Relaxed structures from a DFT study of these cases, among others:
- the reaction HF(g) → HF(surface, split or whole) on a rearranged form of hydroxylated hexagonal La2O3(0001), with OH, after adsorbing 0.8 HF per nm²
- the removal of one surface atom as H2O(g) on a rearranged form of hydroxylated hexagonal La2O3(0001), with OH, after adsorbing 0.8 HF per nm²
- the reaction HF(g) → HF(surface, split or whole) on a rearranged form of hydroxylated hexagonal La2O3(0001), with OH, after adsorbing 1.7 HF per nm²
- the removal of one surface atom as H2O(g) on a rearranged form of hydroxylated hexagonal La2O3(0001), with OH, after adsorbing 1.7 HF per nm²
- the reaction HF(g) → HF(surface, split or whole) on a rearranged form of hydroxylated hexagonal La2O3(0001), with OH, after adsorbing 3.3 HF per nm²
- the removal of one surface atom as LaF3(g) on a rearranged form of hydroxylated hexagonal La2O3(0001), with OH, after adsorbing 3.3 HF per nm²
- the removal of one surface atom as H2O(g) on a rearranged form of hydroxylated hexagonal La2O3(0001), with OH, after adsorbing 3.3 HF per nm²
- the reaction HF(g) → HF(surface, split or whole) on a rearranged form of hydroxylated hexagonal La2O3(0001), with OH, after adsorbing 5.0 HF per nm²

They can include metastable forms and reference structures, such as a clean host or a free molecule. Learned potentials proposed many of the starting structures, and made any amorphous part.

The surface at one coverage (FH13La36O60), relaxed in r2SCAN+rVV10 with the first 45 atoms held:
110
Lattice="11.7859 0 0 -5.893 10.2069 0 0 0 32" pbc="T T F"
O 1.963 1.134 2
O 5.891 1.134 2
O 9.82 1.134 2
O -0.001 4.536 2
O 3.927 4.536 2
O 7.856 4.536 2
O -1.966 7.938 2
O 1.963 7.938 2
O 5.891 7.938 2
La -0.001 2.267 2.603
La 3.928 2.267 2.603
La 7.856 2.267 2.603
La -1.965 5.67 2.603
La 1.963 5.67 2.603
La 5.892 5.67 2.603
La -3.93 9.072 2.603
La -0.001 9.072 2.603
La 3.928 9.072 2.603
O 3.926 0 4.106
O 7.855 0 4.106
O 11.784 0 4.106
O 1.962 3.402 4.106
O 5.891 3.402 4.106
O 9.82 3.402 4.106
O -0.002 6.805 4.106
O 3.926 6.805 4.106
O 7.855 6.805 4.106
La 1.96 1.131 5.585
La 5.888 1.131 5.585
La 9.817 1.131 5.585
La -0.005 4.533 5.585
La 3.924 4.533 5.585
La 7.853 4.533 5.585
La -1.969 7.936 5.585
La 1.96 7.936 5.585
La 5.888 7.936 5.585
O -0.004 2.265 6.241
O 3.924 2.265 6.241
O 7.853 2.265 6.241
O -1.968 5.668 6.241
O 1.96 5.668 6.241
O 5.889 5.668 6.241
O -3.933 9.07 6.241
O -0.004 9.07 6.241
O 3.924 9.07 6.241
O 5.861 1.058 7.981
O 1.907 1.17 7.97
O 3.985 4.515 8.046
O 5.871 7.995 8.019
O 9.888 1.121 8.066
O 7.831 4.579 8.141
O -1.929 7.889 8.137
O -0.027 4.581 8.177
O 1.94 7.905 8.159
La 3.909 2.202 8.66
La 7.839 2.188 8.725
La 0.005 2.279 8.707
La 5.856 5.775 8.743
La -3.927 9.106 8.692
La 0.02 9.103 8.691
La -2.033 5.649 8.769
La 2.077 5.614 8.75
La 3.919 9.057 8.782
O 0.35 0.206 10.128
O 3.997 6.793 10.073
O 5.809 2.782 10.23
O 7.814 0.218 10.267
O 2.474 3.155 10.295
O -4.125 7.275 10.324
O 3.589 0.131 10.465
O 9.129 3.053 10.499
H 5.887 3.632 10.73
H 5.545 9.991 10.717
O -0.071 8.586 11.012
O 1.633 5.77 11.15
F -0.098 2.755 11.241
O -1.74 5.841 11.208
O 5.901 5.154 11.343
O 4.321 9.279 11.38
La 2.121 8.014 11.725
La 5.866 0.736 11.76
La 1.912 1.385 11.804
La 3.65 4.584 11.762
La -2.213 8.091 11.834
La 8.102 4.587 11.922
La 5.874 7.558 11.865
La 9.593 1.276 12.015
La -0.026 4.953 12.48
O 4.138 2.259 12.729
O -4.251 9.275 12.778
O 7.344 2.448 12.869
O 3.865 6.67 13.164
O 1.962 9.959 13.211
O 7.913 6.535 13.325
O -0.105 0.971 13.379
O 1.838 3.619 13.37
H -4.875 9.754 13.363
O -1.867 3.562 13.477
O 0.356 7.048 13.472
O -1.137 9.571 13.528
H 4.173 2.276 13.69
H 7.427 2.209 13.797
H -0.015 7.857 13.853
H -0.125 1.745 13.953
H 3.613 6.733 14.09
H 1.596 9.826 14.09
H -3.864 7.026 14.151
H -1.773 9.907 14.165
H 2.073 3.447 14.285
H 9.645 3.552 14.398

The surface at one coverage (F2H14La36O60), relaxed in r2SCAN+rVV10 with the first 45 atoms held:
112
Lattice="11.7859 0 0 -5.893 10.2069 0 0 0 32" pbc="T T F"
O 1.963 1.134 2
O 5.891 1.134 2
O 9.82 1.134 2
O -0.001 4.536 2
O 3.927 4.536 2
O 7.856 4.536 2
O -1.966 7.938 2
O 1.963 7.938 2
O 5.891 7.938 2
La -0.001 2.267 2.603
La 3.928 2.267 2.603
La 7.856 2.267 2.603
La -1.965 5.67 2.603
La 1.963 5.67 2.603
La 5.892 5.67 2.603
La -3.93 9.072 2.603
La -0.001 9.072 2.603
La 3.928 9.072 2.603
O 3.926 0 4.106
O 7.855 0 4.106
O 11.784 0 4.106
O 1.962 3.402 4.106
O 5.891 3.402 4.106
O 9.82 3.402 4.106
O -0.002 6.805 4.106
O 3.926 6.805 4.106
O 7.855 6.805 4.106
La 1.96 1.131 5.585
La 5.888 1.131 5.585
La 9.817 1.131 5.585
La -0.005 4.533 5.585
La 3.924 4.533 5.585
La 7.853 4.533 5.585
La -1.969 7.936 5.585
La 1.96 7.936 5.585
La 5.888 7.936 5.585
O -0.004 2.265 6.241
O 3.924 2.265 6.241
O 7.853 2.265 6.241
O -1.968 5.668 6.241
O 1.96 5.668 6.241
O 5.889 5.668 6.241
O -3.933 9.07 6.241
O -0.004 9.07 6.241
O 3.924 9.07 6.241
O 1.902 1.146 7.971
O 5.833 1.099 7.969
O 5.907 7.974 8.028
O 9.886 1.12 8.108
O 3.953 4.537 8.058
O 7.823 4.59 8.099
O -1.878 7.864 8.129
O -0.023 4.534 8.184
O 1.932 7.948 8.159
La 0.03 2.242 8.747
La 3.867 2.23 8.674
La 7.812 2.224 8.708
La 2.04 5.652 8.742
La 5.849 5.75 8.726
La -3.865 9.067 8.691
La 0.005 9.152 8.69
La -2.025 5.615 8.78
La 3.95 9.035 8.762
O 4.011 6.838 10.025
O 0.454 0.007 10.162
O 5.749 2.868 10.209
O 3.695 0.224 10.352
O 7.698 0.372 10.352
O 9.086 3.148 10.45
O 2.337 3.159 10.36
O -3.94 7.242 10.376
H 5.894 3.694 10.736
H 5.532 10.037 10.714
O -0.043 8.647 11.023
O 1.611 5.877 11.105
O -1.575 5.715 11.202
F -0.204 2.357 11.32
O 5.937 5.235 11.324
O 4.212 9.384 11.326
La 3.675 4.723 11.718
La 5.75 0.841 11.756
La 2.042 1.235 11.833
La 5.876 7.663 11.776
La 2.094 8.07 11.762
La 8.136 4.683 11.928
La -2.005 7.898 11.888
La 9.38 1.328 11.966
La 0.145 4.672 12.449
O 4.047 2.521 12.73
O 7.24 2.552 12.822
O -4.875 9.493 13.021
O 3.965 6.907 13.09
O 1.728 10.005 13.244
O -3.863 6.767 13.298
O -1.94 9.95 13.26
O -1.956 3.678 13.43
O -0.068 6.96 13.363
H 3.982 2.477 13.689
O 1.064 2.585 13.66
F 2.323 4.894 13.71
H -4.256 9.205 13.7
H 11.435 0.141 13.836
H 7.325 2.418 13.77
H 3.578 6.491 13.87
O 10.877 0.923 14.05
H -0.205 1.638 14.073
H 1.78 9.975 14.203
H -1.858 10.07 14.21
H 1.647 3.063 14.261
H -1.872 3.33 14.322
H -3.887 6.746 14.258
H 0.044 7.172 14.293

The surface at one coverage (F4H16La36O60), relaxed in r2SCAN+rVV10 with the first 45 atoms held:
116
Lattice="11.7859 0 0 -5.893 10.2069 0 0 0 32" pbc="T T F"
O 1.963 1.134 2
O 5.891 1.134 2
O 9.82 1.134 2
O -0.001 4.536 2
O 3.927 4.536 2
O 7.856 4.536 2
O -1.966 7.938 2
O 1.963 7.938 2
O 5.891 7.938 2
La -0.001 2.267 2.603
La 3.928 2.267 2.603
La 7.856 2.267 2.603
La -1.965 5.67 2.603
La 1.963 5.67 2.603
La 5.892 5.67 2.603
La -3.93 9.072 2.603
La -0.001 9.072 2.603
La 3.928 9.072 2.603
O 3.926 0 4.106
O 7.855 0 4.106
O 11.784 0 4.106
O 1.962 3.402 4.106
O 5.891 3.402 4.106
O 9.82 3.402 4.106
O -0.002 6.805 4.106
O 3.926 6.805 4.106
O 7.855 6.805 4.106
La 1.96 1.131 5.585
La 5.888 1.131 5.585
La 9.817 1.131 5.585
La -0.005 4.533 5.585
La 3.924 4.533 5.585
La 7.853 4.533 5.585
La -1.969 7.936 5.585
La 1.96 7.936 5.585
La 5.888 7.936 5.585
O -0.004 2.265 6.241
O 3.924 2.265 6.241
O 7.853 2.265 6.241
O -1.968 5.668 6.241
O 1.96 5.668 6.241
O 5.889 5.668 6.241
O -3.933 9.07 6.241
O -0.004 9.07 6.241
O 3.924 9.07 6.241
O 5.87 1.079 8.046
O 9.853 1.139 7.959
O 5.871 7.939 7.975
O 1.95 7.971 8.032
O 1.953 1.141 8.088
O -0.035 4.531 8.07
O 3.979 4.526 8.09
O 7.828 4.528 8.115
O -1.972 7.94 8.065
La 3.919 9.097 8.638
La 7.89 2.226 8.669
La -0.009 2.272 8.713
La 3.933 2.265 8.745
La -2.004 5.685 8.698
La 2.005 5.688 8.694
La -3.969 9.041 8.7
La -0.015 9.048 8.734
La 5.909 5.733 8.756
F 0.057 6.734 9.791
O 1.825 3.601 9.943
O 7.662 7.004 10.126
O 4.116 7.108 10.101
O -1.975 10.043 10.076
O 5.596 10.129 10.175
O 8.211 0.207 10.282
O 6.089 2.865 10.288
O 9.617 3.018 10.304
H 3.409 0.478 10.623
H 2.284 3.048 10.628
H 3.439 6.728 10.725
H 5.802 3.71 10.753
H 1.657 9.845 10.751
H -5.423 10.095 10.809
O -1.879 5.725 11.158
O 5.757 5.136 11.439
O 0.275 9.071 11.419
O 3.411 2.081 11.471
F 0.358 2.188 11.493
O 2.205 6.008 11.615
La 0.125 4.706 11.747
La 8.103 4.522 11.795
La 5.989 7.643 11.822
La -2.153 7.995 11.82
O -4.223 9.434 11.835
La 9.938 1.295 11.88
La 5.603 1.085 12.099
O 7.709 2.213 12.745
O 3.928 9.07 12.741
La 3.836 4.715 12.81
La 1.686 7.958 12.919
La 2.042 1.186 13.072
O -1.638 3.59 13.127
O -3.784 6.622 13.118
O -0.366 6.739 13.294
O 1.578 3.671 13.538
O -1.959 9.84 13.467
H 4.37 9.329 13.564
F -0.299 0.834 13.746
H 7.779 2.104 13.699
O 5.245 6.448 13.827
O 4.548 2.573 13.896
H 7.455 6.587 13.914
H -1.361 3.355 14.017
H -0.824 6.398 14.069
H -1.203 9.751 14.073
O 0.79 9.975 14.073
H 1.525 4.2 14.344
F 2.613 6.241 14.383
H 4.644 6.811 14.487
H 4.894 2.522 14.792
H 6.919 0.104 14.942

The surface at one coverage (F4H16La36O60), relaxed in r2SCAN+rVV10 with the first 45 atoms held:
116
Lattice="11.7859 0 0 -5.893 10.2069 0 0 0 32" pbc="T T F"
O 1.963 1.134 2
O 5.891 1.134 2
O 9.82 1.134 2
O -0.001 4.536 2
O 3.927 4.536 2
O 7.856 4.536 2
O -1.966 7.938 2
O 1.963 7.938 2
O 5.891 7.938 2
La -0.001 2.267 2.603
La 3.928 2.267 2.603
La 7.856 2.267 2.603
La -1.965 5.67 2.603
La 1.963 5.67 2.603
La 5.892 5.67 2.603
La -3.93 9.072 2.603
La -0.001 9.072 2.603
La 3.928 9.072 2.603
O 3.926 0 4.106
O 7.855 0 4.106
O 11.784 0 4.106
O 1.962 3.402 4.106
O 5.891 3.402 4.106
O 9.82 3.402 4.106
O -0.002 6.805 4.106
O 3.926 6.805 4.106
O 7.855 6.805 4.106
La 1.96 1.131 5.585
La 5.888 1.131 5.585
La 9.817 1.131 5.585
La -0.005 4.533 5.585
La 3.924 4.533 5.585
La 7.853 4.533 5.585
La -1.969 7.936 5.585
La 1.96 7.936 5.585
La 5.888 7.936 5.585
O -0.004 2.265 6.241
O 3.924 2.265 6.241
O 7.853 2.265 6.241
O -1.968 5.668 6.241
O 1.96 5.668 6.241
O 5.889 5.668 6.241
O -3.933 9.07 6.241
O -0.004 9.07 6.241
O 3.924 9.07 6.241
O 1.95 1.129 8.021
O 9.836 1.149 7.992
O 7.852 4.536 8.005
O -1.973 7.94 8.018
O 1.954 7.939 8.026
O 5.901 7.926 8.048
O 5.88 1.126 8.075
O -0.016 4.532 8.074
O 3.937 4.532 8.063
La -0.001 2.268 8.705
La 3.912 2.26 8.736
La 7.854 2.251 8.672
La -1.977 5.675 8.677
La 5.897 5.665 8.706
La -3.94 9.074 8.671
La 0.001 9.057 8.685
La 3.934 9.074 8.67
La 1.955 5.658 8.751
O 2.094 3.351 9.991
O -3.793 6.64 10.036
O 0.052 6.989 10.038
O -2.198 10.146 10.04
O 8.182 0.022 10.107
O 11.638 0.149 10.074
O 9.57 3.25 10.138
O 6.097 3.56 10.104
O 3.744 6.877 10.064
H 4.499 0.083 10.587
H -0.349 6.297 10.631
H 7.499 7.265 10.616
H 7.365 0.038 10.658
H 5.604 2.959 10.721
H 1.396 3.363 10.686
H -1.698 3.914 10.66
H 4.495 6.801 10.699
H -5.584 9.704 10.666
O 0.032 9.518 11.33
O -1.566 5.47 11.412
O -4.347 8.824 11.431
O 4.283 2.248 11.574
O 0.113 2.621 11.628
O 5.777 6.053 11.621
O 1.785 5.573 11.801
La 10.026 1.282 11.945
F 7.668 2.069 11.86
La 7.825 4.608 11.89
La 1.851 7.895 11.946
La -1.99 8.061 11.896
F 4.076 8.998 11.92
La 2.128 1.089 12.047
La 3.903 4.565 12.125
La 0.01 4.59 12.871
La 5.728 0.98 12.971
La 5.986 7.899 12.974
O -2.154 10.019 13.14
O 0.227 0.171 13.401
F 2.229 3.249 13.439
O 9.54 3.589 13.387
O -3.676 6.654 13.398
O -0.168 7.139 13.395
O 5.958 3.646 13.477
O 3.845 6.695 13.621
O 1.538 9.519 13.732
H 9.319 2.922 14.055
H 0.052 7.761 14.101
H 2.305 9.946 14.149
H -0.286 0.503 14.15
F 9.542 1.017 14.195
H -3.152 6.393 14.162
H 6.079 4 14.363
H 3.378 6.769 14.459

The surface at one coverage (F6H18La36O60), relaxed in r2SCAN+rVV10 with the first 45 atoms held:
120
Lattice="11.7859 0 0 -5.893 10.2069 0 0 0 32" pbc="T T F"
O 1.963 1.134 2
O 5.891 1.134 2
O 9.82 1.134 2
O -0.001 4.536 2
O 3.927 4.536 2
O 7.856 4.536 2
O -1.966 7.938 2
O 1.963 7.938 2
O 5.891 7.938 2
La -0.001 2.267 2.603
La 3.928 2.267 2.603
La 7.856 2.267 2.603
La -1.965 5.67 2.603
La 1.963 5.67 2.603
La 5.892 5.67 2.603
La -3.93 9.072 2.603
La -0.001 9.072 2.603
La 3.928 9.072 2.603
O 3.926 0 4.106
O 7.855 0 4.106
O 11.784 0 4.106
O 1.962 3.402 4.106
O 5.891 3.402 4.106
O 9.82 3.402 4.106
O -0.002 6.805 4.106
O 3.926 6.805 4.106
O 7.855 6.805 4.106
La 1.96 1.131 5.585
La 5.888 1.131 5.585
La 9.817 1.131 5.585
La -0.005 4.533 5.585
La 3.924 4.533 5.585
La 7.853 4.533 5.585
La -1.969 7.936 5.585
La 1.96 7.936 5.585
La 5.888 7.936 5.585
O -0.004 2.265 6.241
O 3.924 2.265 6.241
O 7.853 2.265 6.241
O -1.968 5.668 6.241
O 1.96 5.668 6.241
O 5.889 5.668 6.241
O -3.933 9.07 6.241
O -0.004 9.07 6.241
O 3.924 9.07 6.241
O 1.977 1.123 8.014
O 9.817 1.134 7.992
O 3.915 4.521 8.042
O 7.867 4.542 8.027
O -1.978 7.912 8.032
O 1.956 7.925 8.022
O 5.9 7.949 8.05
O 5.889 1.128 8.064
O -0.023 4.556 8.067
La -0.001 2.272 8.687
La 3.919 2.278 8.746
La 7.861 2.258 8.683
La -1.988 5.663 8.672
La 1.97 5.65 8.736
La 5.851 5.678 8.713
La -3.939 9.091 8.675
La -0.001 9.077 8.662
La 3.946 9.076 8.701
O 6.12 3.598 10.015
O 3.752 6.872 9.963
O -0.091 0.27 10.121
O 1.957 3.142 10.053
O 7.917 6.648 10.119
O 0.104 7.032 10.118
O -2.116 9.961 10.059
O 2.125 10.084 10.052
O 9.743 3.127 10.169
H 4.269 0.443 10.592
H 5.607 3.017 10.633
H -0.305 6.275 10.623
H 7.46 0.289 10.722
H -1.721 3.923 10.678
H 4.357 6.629 10.711
H 7.435 7.337 10.652
H -5.615 9.745 10.679
H 1.967 3.837 10.754
O 4.473 1.883 11.303
O -1.565 5.437 11.325
O -4.382 8.847 11.464
F 0.014 9.413 11.491
F 7.565 2.047 11.615
F 4.188 8.931 11.567
O 1.947 5.334 11.725
O 5.593 5.954 11.825
La -2.027 7.865 11.797
La 1.936 7.853 11.828
La 7.683 4.632 11.872
La 2.096 1.029 12.038
La 9.919 1.19 12.078
O 0.193 2.27 12.378
La 0.035 4.536 12.907
La 5.687 1.224 13.042
La 3.892 4.798 13.067
O -0.064 7.099 13.222
La 5.919 7.953 13.154
O 1.97 10.006 13.245
O 9.444 3.443 13.328
O -3.611 6.673 13.29
O -1.897 9.696 13.371
F 3.424 7.182 13.487
O 6.269 3.554 13.59
O 3.427 2.371 13.726
O 4.737 10.073 13.918
H -0.032 7.601 14.044
H -2.655 9.699 13.985
H 2.596 9.834 13.965
F -4.405 9.917 14.043
H 9.009 3.217 14.158
H -3.44 6.396 14.196
H 6.188 4.246 14.283
H 11.367 0.263 14.399
F 1.857 4.604 14.448
H 2.938 2.436 14.554
O 5.516 5.908 14.686
H 5.152 6.092 15.558

The surface at one coverage (F6H18La36O60), relaxed in r2SCAN+rVV10 with the first 45 atoms held:
120
Lattice="11.7859 0 0 -5.893 10.2069 0 0 0 32" pbc="T T F"
O 1.963 1.134 2
O 5.891 1.134 2
O 9.82 1.134 2
O -0.001 4.536 2
O 3.927 4.536 2
O 7.856 4.536 2
O -1.966 7.938 2
O 1.963 7.938 2
O 5.891 7.938 2
La -0.001 2.267 2.603
La 3.928 2.267 2.603
La 7.856 2.267 2.603
La -1.965 5.67 2.603
La 1.963 5.67 2.603
La 5.892 5.67 2.603
La -3.93 9.072 2.603
La -0.001 9.072 2.603
La 3.928 9.072 2.603
O 3.926 0 4.106
O 7.855 0 4.106
O 11.784 0 4.106
O 1.962 3.402 4.106
O 5.891 3.402 4.106
O 9.82 3.402 4.106
O -0.002 6.805 4.106
O 3.926 6.805 4.106
O 7.855 6.805 4.106
La 1.96 1.131 5.585
La 5.888 1.131 5.585
La 9.817 1.131 5.585
La -0.005 4.533 5.585
La 3.924 4.533 5.585
La 7.853 4.533 5.585
La -1.969 7.936 5.585
La 1.96 7.936 5.585
La 5.888 7.936 5.585
O -0.004 2.265 6.241
O 3.924 2.265 6.241
O 7.853 2.265 6.241
O -1.968 5.668 6.241
O 1.96 5.668 6.241
O 5.889 5.668 6.241
O -3.933 9.07 6.241
O -0.004 9.07 6.241
O 3.924 9.07 6.241
O 1.971 1.122 8.017
O 9.817 1.131 8.017
O 3.924 4.534 8.039
O 7.855 4.548 8.017
O -1.969 7.936 8.033
O 1.947 7.931 8.017
O 5.898 1.104 8.056
O -0.033 4.539 8.057
O 5.908 7.958 8.057
La -0.001 2.28 8.677
La 3.951 2.284 8.741
La 7.839 2.261 8.677
La 1.962 5.635 8.741
La -1.986 5.668 8.672
La 5.859 5.681 8.741
La -3.924 9.085 8.672
La 0.004 9.055 8.671
La 3.935 9.06 8.677
O 1.989 3.158 9.957
O 6.083 3.546 9.957
O 3.7 6.897 9.958
O -0.032 0.235 10.127
O 9.626 3.257 10.127
O -3.818 6.644 10.093
O 0.075 6.98 10.093
O 2.179 10.109 10.127
O -2.162 10.183 10.094
H 7.265 0.033 10.681
H 5.51 3.203 10.688
H 1.978 3.825 10.688
H -1.643 3.891 10.68
H -0.358 6.266 10.658
H 4.284 6.573 10.688
H -4.221 7.375 10.657
H 6.152 9.677 10.68
H -1.328 10.166 10.658
O -1.525 5.501 11.464
O -4.3 8.768 11.464
O -0.082 9.538 11.464
F 7.583 2.092 11.569
F -0.02 2.586 11.57
F 4.209 8.924 11.57
O 4.263 2.43 11.689
O 1.932 5.291 11.689
O 5.577 5.879 11.689
La 2.026 1.086 11.807
La 7.86 4.614 11.807
La 1.887 7.903 11.807
La 9.817 1.131 11.921
La -1.969 7.936 11.909
La 5.727 1.268 13.005
La 3.924 4.535 12.991
La 0.194 4.606 13.005
La 5.852 7.728 13.005
O -0.088 0.206 13.276
O 9.679 3.222 13.276
O -3.636 6.657 13.348
O -0.028 7.132 13.348
O -2.243 10.02 13.348
O 2.182 10.173 13.277
O 1.697 2.634 13.57
O 6.684 3.554 13.57
O 3.392 7.411 13.568
H 0.126 0.812 13.997
H 9.046 3.104 13.996
H 2.6 9.687 13.999
H -3.524 6.28 14.227
H 0.242 7.417 14.227
H -2.625 10.11 14.227
H 2.33 2.625 14.303
H 6.374 4.107 14.303
H 3.067 6.868 14.302
F 4.3 2.585 14.488
F 2.046 5.185 14.488
F 5.426 5.835 14.488

The surface at one coverage (F8H20La36O60), relaxed in r2SCAN+rVV10 with the first 45 atoms held:
124
Lattice="11.7859 0 0 -5.893 10.2069 0 0 0 32" pbc="T T F"
O 1.963 1.134 2
O 5.891 1.134 2
O 9.82 1.134 2
O -0.001 4.536 2
O 3.927 4.536 2
O 7.856 4.536 2
O -1.966 7.938 2
O 1.963 7.938 2
O 5.891 7.938 2
La -0.001 2.267 2.603
La 3.928 2.267 2.603
La 7.856 2.267 2.603
La -1.965 5.67 2.603
La 1.963 5.67 2.603
La 5.892 5.67 2.603
La -3.93 9.072 2.603
La -0.001 9.072 2.603
La 3.928 9.072 2.603
O 3.926 0 4.106
O 7.855 0 4.106
O 11.784 0 4.106
O 1.962 3.402 4.106
O 5.891 3.402 4.106
O 9.82 3.402 4.106
O -0.002 6.805 4.106
O 3.926 6.805 4.106
O 7.855 6.805 4.106
La 1.96 1.131 5.585
La 5.888 1.131 5.585
La 9.817 1.131 5.585
La -0.005 4.533 5.585
La 3.924 4.533 5.585
La 7.853 4.533 5.585
La -1.969 7.936 5.585
La 1.96 7.936 5.585
La 5.888 7.936 5.585
O -0.004 2.265 6.241
O 3.924 2.265 6.241
O 7.853 2.265 6.241
O -1.968 5.668 6.241
O 1.96 5.668 6.241
O 5.889 5.668 6.241
O -3.933 9.07 6.241
O -0.004 9.07 6.241
O 3.924 9.07 6.241
O 1.996 1.122 8.023
O 9.809 1.128 7.985
O -1.966 7.882 8.016
O 5.893 7.946 8.039
O 1.948 7.995 7.965
O 5.894 1.155 8.107
O -0.024 4.531 8.093
O 3.883 4.484 8.069
O 7.896 4.538 8.061
La 0 2.236 8.657
La 3.911 2.257 8.713
La 7.878 2.268 8.685
La -1.956 5.683 8.697
La 5.806 5.702 8.72
La 1.939 5.781 8.695
La 3.948 9.029 8.713
La -3.909 9.068 8.703
La -0.037 9.054 8.722
O 3.721 6.852 9.964
O 6.21 3.691 10.122
O -2.14 9.802 10.115
O -0.137 0.316 10.196
O 7.804 6.692 10.156
O 0.26 7.067 10.2
O 2.238 10.159 10.185
O 9.919 2.936 10.274
O 1.823 3.007 10.32
H 7.401 0.241 10.749
H 5.726 3.054 10.689
H -1.876 3.85 10.672
H 7.4 7.413 10.724
H 6.131 9.78 10.735
H 4.618 0.843 10.801
H 2.3 3.708 10.814
H 3.14 5.718 11.001
O 4.599 1.75 11.219
O -1.844 5.35 11.23
H 4.935 6.416 11.306
O -4.444 8.87 11.541
O 2.496 5.277 11.64
F 0.121 9.477 11.568
La -1.875 7.845 11.686
F 4.286 8.921 11.73
F 7.608 2.13 11.802
La 2.013 7.908 11.786
La 2.3 0.876 11.951
La 7.715 4.716 11.969
O 5.5 6.062 12.034
La 9.82 1.127 12.08
La 0.111 4.57 12.247
O 0.288 2.135 12.696
O 0.045 6.899 13.075
La 5.814 1.16 13.32
O 9.623 3.515 13.254
O -3.565 6.762 13.307
O -1.867 9.665 13.31
O 2.062 10.007 13.282
F 6.062 3.639 13.379
La 6.006 8.162 13.36
H 0.325 1.972 13.648
O 3.471 2.383 13.609
La 3.943 4.88 13.717
F 3.312 7.215 13.666
H 0.206 6.992 14.02
H -2.539 9.636 14.011
H 2.672 9.815 14.012
F 1.536 4.63 14.136
F -4.364 10.043 14.1
O 4.687 10.176 14.081
H 9.544 3.334 14.197
H -3.247 6.509 14.181
H 3.113 2.2 14.488
H 11.156 0.352 14.748
F 5.605 6.286 14.817
O 5.732 1.589 15.582
H 5.073 2.967 15.877
O 4.609 3.877 15.964
H 5.29 4.497 16.253
H 5.892 1.132 16.409

The surface at one coverage (F8H20La36O60), relaxed in r2SCAN+rVV10 with the first 45 atoms held:
124
Lattice="11.7859 0 0 -5.893 10.2069 0 0 0 32" pbc="T T F"
O 1.963 1.134 2
O 5.891 1.134 2
O 9.82 1.134 2
O -0.001 4.536 2
O 3.927 4.536 2
O 7.856 4.536 2
O -1.966 7.938 2
O 1.963 7.938 2
O 5.891 7.938 2
La -0.001 2.267 2.603
La 3.928 2.267 2.603
La 7.856 2.267 2.603
La -1.965 5.67 2.603
La 1.963 5.67 2.603
La 5.892 5.67 2.603
La -3.93 9.072 2.603
La -0.001 9.072 2.603
La 3.928 9.072 2.603
O 3.926 0 4.106
O 7.855 0 4.106
O 11.784 0 4.106
O 1.962 3.402 4.106
O 5.891 3.402 4.106
O 9.82 3.402 4.106
O -0.002 6.805 4.106
O 3.926 6.805 4.106
O 7.855 6.805 4.106
La 1.96 1.131 5.585
La 5.888 1.131 5.585
La 9.817 1.131 5.585
La -0.005 4.533 5.585
La 3.924 4.533 5.585
La 7.853 4.533 5.585
La -1.969 7.936 5.585
La 1.96 7.936 5.585
La 5.888 7.936 5.585
O -0.004 2.265 6.241
O 3.924 2.265 6.241
O 7.853 2.265 6.241
O -1.968 5.668 6.241
O 1.96 5.668 6.241
O 5.889 5.668 6.241
O -3.933 9.07 6.241
O -0.004 9.07 6.241
O 3.924 9.07 6.241
O 1.988 1.133 8.022
O 9.811 1.12 7.986
O 7.906 4.531 8.049
O -1.972 7.888 8.008
O 5.873 7.944 8.035
O 1.973 7.965 7.994
O 5.893 1.161 8.105
O -0.023 4.533 8.082
O 3.879 4.505 8.066
La 0.001 2.241 8.665
La 3.908 2.268 8.716
La 7.871 2.266 8.697
La -1.949 5.697 8.719
La 1.897 5.741 8.706
La 5.862 5.676 8.671
La -3.912 9.072 8.701
La -0.043 9.053 8.734
La 3.947 9.068 8.69
O 3.831 6.824 9.973
O 6.178 3.695 10.101
O 7.808 6.709 10.117
O -2.159 9.831 10.097
O -0.13 0.3 10.178
O 0.194 7.067 10.16
O 2.221 10.136 10.159
O 9.903 2.95 10.254
O 1.846 3.084 10.275
H 3.488 6.152 10.63
H 7.404 0.242 10.738
H 5.714 3.04 10.665
H -1.866 3.854 10.681
H 7.398 7.411 10.704
H 6.129 9.767 10.73
H 4.615 0.854 10.801
H 2.283 3.806 10.786
O 4.597 1.762 11.219
O -1.85 5.355 11.241
H 5.101 6.5 11.284
O -4.453 8.856 11.542
O 2.366 5.41 11.628
F 0.09 9.472 11.551
F 7.563 2.095 11.713
La -1.916 7.843 11.697
F 4.255 8.901 11.722
La 1.952 7.894 11.832
La 2.282 0.881 11.934
La 7.723 4.689 11.977
O 5.559 6.084 12.037
La 9.798 1.128 12.08
La 0.172 4.611 12.241
O 0.272 2.143 12.644
O -0.009 6.941 13.105
La 5.787 1.19 13.317
O 9.557 3.432 13.252
O -3.57 6.755 13.331
O -1.897 9.693 13.299
O 2.028 10.034 13.29
La 5.997 8.165 13.389
O 3.41 2.413 13.55
H 0.3 2.006 13.6
O 6.157 3.683 13.55
La 3.859 4.923 13.573
F 3.286 7.266 13.68
H -2.563 9.667 14.005
H 2.623 9.835 14.029
H 0.115 7.032 14.056
F -4.386 10.062 14.087
O 4.675 10.189 14.067
H 9.482 3.281 14.201
F 1.497 4.614 14.186
H -3.24 6.495 14.199
H 2.998 2.301 14.416
H 6.289 3.8 14.499
H 11.149 0.38 14.723
F 5.513 6.293 14.798
F 5.64 1.67 15.521
H 4.806 2.974 15.9
O 4.321 3.844 15.929
H 4.798 4.414 16.539
